First-principles data

Task: estimate the HSE result for orthorhombic Hf1 O8 Ti2 V1 (space group #21).
Answer: largest local spin magnetic moment μ_spin 0.951 μB

In the lab, unstrained LiCrS2 (P-3m1) shows an ordered moment of 2.26 μB (for Cr, powder neutron diffraction).
Task: estimate the PBEsol+SOC result for LiCrS2 (space group P-3m1) (on the lattice of LiCrSe2).
Answer: largest local spin magnetic moment μ_spin 2.944 μB and largest single-atom μ_orb (magnitude) 0.023 μB